First-principles data

- amorphous In-Ga-Zn oxide (In:Ga:Zn = 2:1:2), Ga atom (bonded to 4 O; to 5 O without the defect; 1.89 Å from the defect) at an O vacancy (charge +2; the missing O was bonded to 1 In, 1 Ga and 1 Zn; nearest metals Ga at 1.9 Å, Zn at 2.0 Å, In at 2.6 Å, Ga at 3.3 Å and Ga at 3.3 Å): r²SCAN (remark: such values missed their lab check; a learned potential made the glass; includes a lasting rearrangement of the glass) NQCC C_Q for Ga-71 20.8 MHz, quadrupole asymmetry parameter η 0.59
- the reaction NH3* → NH2* + H* on Ir(211) precovered with 1.6 acac per nm², 1.82 nm² cell, acac: acetylacetonate: optB88-vdW//rev-vdW-DF2 (remark: the same calculation in rev-vdW-DF2 missed its lab check on clean surfaces' barriers; the layer has a lower arrangement that the search missed; counts from the reactant's rearranged layer; the search may have missed a lower arrangement of the layer; any barrier to entering the layer is left out) transition-state energy relative to the gas-phase reactant -0.25 eV
- SiO$_{2}$/4H-SiC(11$\bar{2}$0) interface, Si vacancy (charge -3; spin moment 1 μB; 3.8 Å into the 4H-SiC from the interface; nearest its centre are C at 2.0 Å, C at 2.1 Å and C at 2.1 Å) in a stack: PBEsol on HSE06 geometries (remark: atoms' shifts narrowly missed their lab check; one small model of the interface) defect-induced initial-state C 1s CLS of a single atom at 2.0 Å from the centre of the defect -2.40 eV, defect-induced chemical shift of the carbon 1s binding energy (initial state, one atom, 3rd highest value among 3 environments at 2.1 Å from the defect centre) -2.80 eV, initial-state C 1s core-electron binding energy shift (ΔCEBE) induced by the defect on one atom lying 2.1 Å from its centre, the 2nd of 3 classes at that radius from highest to lowest value -2.49 eV, defect-induced chemical shift of the carbon 1s binding energy (initial state, one atom, highest value among 3 environments at 2.1 Å from the defect centre) -1.24 eV, initial-state Si 2p binding-energy shift caused by the defect (mean over 2 atoms 3.0 Å from the defect's centre, the 4th highest in value of 4 sorts there) -1.60 eV, defect-induced chemical shift of the silicon 2p binding energy (initial state, one atom, 3rd highest value among 4 environments at 3.0 Å from the defect centre) -1.49 eV
- stepped Nb(110) surface with a single Hf adatom at a close-packed step: PBEsol d$_{NN}$(Nb) at the step foot 2.70 Å, Bader net atomic charge at the bottom of the step 0.32 e, magnitude of the Hirshfeld-partitioned spin moment at the step foot 0.00 Bohr magnetons
- O_i near the interfaces of Hf$_{0.5}$Zr$_{0.5}$O$_{2}$ with a SiO$_{2}$ interlayer on Si(001), in a-SiO$_{2}$ at a distance of 0.9 Å from interface 1, where the upper Si(001) surface meets SiO$_{2}$, attached to 2 Si when q = +1 and 2 Si when q = -2: TASK (remark: one site in one model; a metastable level in HSE06; its rebonding leaves an atom further out short of a bond; the defect moves or rebonds away from this site; not converged with the cell's size; the same calculation in HSE06 missed its lab check) defect level (0/-1) above E$_{V}$ of silicon 0.63 eV
- bare Mo(110), N atom (in C10H24N3W; bonded to C and W, and to Mo of the surface) of reacted W(NtBu)2(NMe2)2 (split into C10H24N3W (on Mo) and C2H6N (on Mo)), coverage 0.65 per nm²: RPBE ΔSCF on r2SCAN+rVV10 geometries (remark: its lab check passed, but had no case like this; other products may be lower) BE(N 1s) relative to the Fermi edge with single-line experimental calibration 397.33 eV
- Al8SbAs7 (space group F-43m), Sn on Al's site, an ordered alloy, on the 16e site with 4 As neighbours at a mean 2.48 Å, with the pure elements as reservoirs: rev-vdW-DF2 with HSE06 band edges (remark: not checked against measurements) defect formation energy E^f for a mid-gap Fermi level 1.17 eV, most stable charge state with the Fermi level at midgap 1 e
- pristine anatase TiO$_{2}$(101), Mg atom (bonded to 2 C, and to 2 O of the surface) of intact adsorbed MgCp2, coverage 0.86 × 10¹⁴ cm⁻²: r2SCAN on r2SCAN+rVV10 geometries (remark: partly dissociated, with a bond stretched by over 18%) Bader charge on Mg in the ground state 1.66 e, Bader charge on core-ionised Mg, counting the hole's positive charge 2.10 e, Bader electron gain ΔN of the adsorbate in response to core ionization (overestimates the transferred charge) 0.24
- gaseous Y(NEtMe)2(OH), name: bis(ethylmethylamido)(hydroxo)yttrium: binary-encounter-Bethe (BEB) theory on G0W0 levels//ωB97X-D3(BJ) (remark: not checked against measurements) Maxwellian-averaged ionization rate coefficient at an electron temperature of 2 eV 1.4e-15 m³/s, Maxwellian-averaged ionization rate coefficient at an electron temperature of 3 eV 8.9e-15 m³/s, Maxwellian-averaged ionization rate coefficient at an electron temperature of 5 eV 4.9e-14 m³/s, Maxwellian-averaged ionization rate coefficient at an electron temperature of 10 eV 2.3e-13 m³/s
- low-cristobalite SiO$_{2}$(101) (single-silanol coverage: 4.9 nm⁻²), band of the rock of CH3 bonded to C (mixed with the C-C stretch of CH3 bonded to C; the 4th highest in wavenumber of 5 such; 2 modes per cell) at the reacting site after the step O-HfCl3* + tBuOH → O-HfCl2(OtBu)* + HCl (earlier: HfCl4 binds at O-H and loses Cl as HCl), A$_{cell}$ = 1.6 nm²: r2SCAN+rVV10 (remark: not checked against measurements; the product may have lower forms) out-of-plane IR intensity per cell 8.5 km/mol
- SiCl$_{2}$I$_{2}$ adsorbed on the Si-terminated HfSi(210) surface (b < c < a): detailed balance with unit sticking on RPBE//rev-vdW-DF2 (remark: the same calculation in rev-vdW-DF2 missed its lab check on binding energies; a pose with a barely broken bond is lower; some starts fell apart, so it may be short-lived) log10 of the rate constant for desorption in s⁻¹ at 200 °C 8.5, log10 of the rate constant for desorption in s⁻¹ at 300 °C 9.9, log10 of the rate constant for desorption in s⁻¹ at 400 °C 10.9
- amorphous In-Ga-Zn oxide (In:Ga:Zn = 2:1:3), nearest metal to an H on metal at an O vacancy holding two H (charge 0): r2SCAN ΔSCF (remark: not checked against measurements; a learned potential made the glass) mean In 3d core-level binding-energy shift over 7 In sites (relative to the In mean in the defect-free film) 0.00 eV, min. ΔBE(In 3d) (7 In sites, vs. mean In BE of the defect-free film) -0.34 eV, In 3d chemical shift with respect to the average In 3d binding energy in the defect-free film, highest of 7 sites where that atom is indium 0.28 eV, dispersion (1 s.d.) of indium 3d core-level shifts among the 7 such sites occupied by indium 0.19 eV, chemical shift of the In 3d binding energy with respect to its average in the defect-free film, averaged over the 3 In atoms bound to 4 O and 1 H 0.09 eV, chemical shift of the In 3d binding energy with respect to its average in the defect-free film, averaged over the 4 In atoms bound to 5 O and 1 H -0.07 eV
- interstitial C in the subsurface of ferromagnetic Ni(111), 2.1 C nm⁻², minimum-energy subsurface site no deeper than 2.15 Å: r2SCAN+rVV10 on rescaled rev-vdW-DF2 geometries (remark: the same calculation in rev-vdW-DF2 missed its lab check on pure metals) energy change on absorbing C from CH$_{4}$(g) and releasing 2 H$_{2}$(g) (negative if energetically favourable) 1.98 eV, energy relative to adsorbed C -0.37 eV
- θ-Al$_{2}$O$_{3}$, F$_{\mathrm{O}}$–F$_{\mathrm{O}}$, charge -1, spin 1/2, on the O site with 3 Al at a mean 1.83 Å and the O site with 3 Al at a mean 1.79 Å, about C1 symmetry, nucleus: Al with 3 O at 1.79 to 1.85 Å and 1 Al at 2.46 Å, 2.46 Å from the atom with the most spin: DD-PBE0 on HSE06 geometries ²⁷Al nuclear quadrupole coupling constant (NQCC) 13.1 MHz, spin-up minus spin-down electron count in the atom's Voronoi cell 0.157 electrons
- Ge vacancy near the interface of pseudomorphic Si on Si0.75Ge0.25(001), 2.1 Å into the Si0.75Ge0.25 from interface 1, at a site bonded to 4 Si, Fermi level at the VBM of Si0.75Ge0.25, against Ge: HISS (remark: one site in one model; a nearby site is lower; a lower state of another sort isn't counted; not checked against measurements) formation energy of the 0 charge state 4.91 eV, formation energy of the -1 charge state 5.52 eV
- wurtzite AlN, Sc$_{\mathrm{Al}}$–V$_{\mathrm{Al}}$, charge 0, spin 3/2, about Cs symmetry, nucleus: Al with 4 N at 1.88 to 1.89 Å, 1.89 Å from the atom with the most spin, mean of 2 alike: r2SCAN on HSE06 geometries ²⁷Al nuclear quadrupole coupling constant (NQCC) 3.01 MHz, spin-up minus spin-down electron count in the atom's Voronoi cell 0.002 electrons